At the AM05 level, NiCr$_3$ [Pm-3n] (under biaxial strain of +1% in the (001) plane) shows an electronic density of states near the Fermi level (within about 0.2 eV) of 1.457 states/eV per atom, an energy relative to the unstrained structure of 3.860 meV atom⁻¹ and a mean in-plane stress (negative in compression) of 5.537 GPa. At the rSCAN level, TiZrTe$_4$ [P2/m] (remark: doubtful) shows an electronic density of states near the Fermi level (within about 0.2 eV) of 0.308 states/eV per atom. At the PBEsol level, In$_2$Ru$_2$LaB [P4/mmm] shows an electronic density of states near the Fermi level (within about 0.2 eV) of 0.355 states/eV per atom. According to mTASK, Tl$_2$Te$_5$ [C2/m] has an electronic density of states near the Fermi level (within about 0.2 eV) of 0.259 states/eV per atom. According to HSE06, Co$_6$RhRu$_3$ [P3m1] (+1.5% axial strain in the [1-100] direction) (remark: doubtful) has an electronic density of states near the Fermi level (within about 0.2 eV) of 0.442 states/eV per atom. At the optB88-vdW level, Nb3Ti2Mo2 [R-3m] shows an electronic density of states near the Fermi level (within about 0.2 eV) of 1.178 states/eV per atom. According to AM05, UCo5Si3 [P4/mmm] (+0.75% biaxial strain in the (001) plane) has an electronic density of states near the Fermi level (within about 0.2 eV) of 1.659 states/eV per atom, a spin polarisation near the Fermi level of 24.76 % and a max. atomic spin moment m$_s$ of 1.243 μB. According to GAM, GaAlAsBi [Pmn21] has an electronic density of states near the Fermi level (within about 0.2 eV) of 0.030 states/eV per atom. At the r²SCAN level, Pt$_3$Pd$_4$ [Imm2] shows an electronic density of states near the Fermi level (within about 0.2 eV) of 1.811 states/eV per atom. At the rev-vdW-DF2 level, Sn$_2$TiS$_2$Te$_2$Se$_2$ [C2/m] (under biaxial strain of -1% in the (100) plane) (remark: doubtful) shows an electronic density of states near the Fermi level (within about 0.2 eV) of 0.354 states/eV per atom. According to LDA, Ag$_4$Mo [I4/m] (in the MoPd$_4$ lattice) has an electronic density of states near the Fermi level (within about 0.2 eV) of 1.131 states/eV per atom. According to LDA+SOC, InBP$_2$ [P3m1] has an electronic density of states near the Fermi level (within about 0.2 eV) of 0.144 states/eV per atom. At the MS-B86bl level, CrTiP [P-62m] shows an electronic density of states near the Fermi level (within about 0.2 eV) of 0.523 states/eV per atom. At the LAK level, Al$_5$Ni$_2$Co$_2$Rh [P4/mmm] shows an electronic density of states near the Fermi level (within about 0.2 eV) of 0.470 states/eV per atom. According to rev-vdW-DF2, NiPt$_4$Fe$_5$ [P4/mmm] (+1.5% axial strain in the [001] direction) has an electronic density of states near the Fermi level (within about 0.2 eV) of 0.678 states/eV per atom, a spin polarisation near the Fermi level of -39.46 % and a max. atomic spin moment m$_s$ of 2.798 μB. At the LDA level, ScO$_2$ [I4$_1$/amd] shows an electronic density of states near the Fermi level (within about 0.2 eV) of 1.476 states/eV per atom and an energy per atom referenced to the C2/m structure of 527.0 meV atom⁻¹. At the HSE06 level, Pd$_7$Ir [Fm-3m] shows an electronic density of states near the Fermi level (within about 0.2 eV) of 0.741 states/eV per atom. According to HSE06, In$_7$Mg [Fm-3m] (remark: doubtful) has an electronic density of states near the Fermi level (within about 0.2 eV) of 0.460 states/eV per atom. According to r²SCAN, AlNb$_2$N [P6$_3$/mmc] (under biaxial strain of +2.4% in the (10-10) plane) has an electronic density of states near the Fermi level (within about 0.2 eV) of 0.280 states/eV per atom, an energy relative to the unstrained structure of 17.87 meV atom⁻¹ and a mean in-plane stress (negative in compression) of 7.834 GPa. According to optPBE-vdW, TiSb3P [Pm] (+1% uniaxial strain along [010]) has an electronic density of states near the Fermi level (within about 0.2 eV) of 0.673 states/eV per atom, an energy relative to the unstrained structure of 0.740 meV atom⁻¹ and a uniaxial stress σ (positive in tension) of 0.815 GPa. According to optB88-vdW, Fe2PtPd3Ir2 [Pmmm] has an electronic density of states near the Fermi level (within about 0.2 eV) of 1.089 states/eV per atom, a spin polarisation near the Fermi level of -11.48 % and a max. atomic spin moment m$_s$ of 3.056 μB. According to r²SCAN, Cr$_2$Nb$_2$WN$_5$ [Imm2] has an electronic density of states near the Fermi level (within about 0.2 eV) of 0.337 states/eV per atom, a spin polarisation near the Fermi level of -3.85 % and a max. atomic spin moment m$_s$ of 2.653 μB. According to TM, Al$_4$Ga$_2$ZnLa [P4/mmm] (remark: doubtful) has an electronic density of states near the Fermi level (within about 0.2 eV) of 0.336 states/eV per atom. At the r²SCAN level, Sc4IrAg2Zn [R-3m] (at 8 GPa) shows an electronic density of states near the Fermi level (within about 0.2 eV) of 0.616 states/eV per atom. According to TM, Pt$_3$NiTe$_4$ [Fmmm] has an electronic density of states near the Fermi level (within about 0.2 eV) of 0.166 states/eV per atom. At the LDA level, MnSnHfN [Cmcm] shows an electronic density of states near the Fermi level (within about 0.2 eV) of 0.863 states/eV per atom. At the GW (G₀W₀@PBE) level, TiSi [Cmmm] (+1.5% axial strain in the [001] direction) shows an electronic density of states near the Fermi level (within about 0.2 eV) of 0.520 states/eV per atom and an average Fermi velocity of 4.766 10⁵ m/s. According to MS-B86bl, Zr$_3$LiO$_6$ [Cm] has an electronic density of states near the Fermi level (within about 0.2 eV) of 0.343 states/eV per atom. According to PBEsol, Fe$_2$Zr$_2$Ta$_3$ [C2/m] has an electronic density of states near the Fermi level (within about 0.2 eV) of 0.906 states/eV per atom. According to HISS+SOC, CdPt$_3$Sr$_2$Sb$_4$ [P-4m2] has an electronic density of states near the Fermi level (within about 0.2 eV) of 0.213 states/eV per atom. According to PBEsol, Pd4Cd3Ag2 [Immm] has an electronic density of states near the Fermi level (within about 0.2 eV) of 0.326 states/eV per atom. According to PBEsol, Bi$_2$La [Cmcm] has an electronic density of states near the Fermi level (within about 0.2 eV) of 0.530 states/eV per atom.